Computed values

When ordered Sn$_{0.5}$Ge$_{0.5}$O$_{2}$ [Cmmm, orthorhombic] (uniaxial strain ε = -1.5% along [010]) is calculated with PET-MAD-S 1.6 (machine-learned potential), the min. optical phonon freq. at Γ (imag. as negative) is 132.1 cm^-1.
We ran PW91 on a free-standing 2D crystal of GaS (uniaxial strain of -0.8% parallel to the shortest primitive vector) and found that its electron affinity χ is 4.1 eV.
We ran PBE on KCrSSe [R3m, rhombohedral] and found that its conduction-band effective mass is 0.47 m₀.
We ran LDA on In4GaP5 [Cm] and found that its average volume per atom is 24 Å³ per atom.